At the HSE06+D3 level, SnGe$_{2}$SSe$_{5}$ (Cm) shows a calculated band gap of 0.9 eV. According to N12, Cu2ZnGa2S5 (Cm) (+2.4% biaxial strain in the (010) plane, other dimensions held) has a calculated lowest direct bandgap of 0.555 eV. At the DFT (LDA) level, SrLa2SnO6 (R3) shows a calculated lowest direct bandgap of 3.734 eV. According to OFR2, GaIn$_{4}$AsSb$_{4}$ (R3m) (ε_[0001] = +1.5%, uniaxial) has a density of states N(E) averaged over approximately E$_{F}$ ± 0.2 eV of 0.067 states/eV per atom.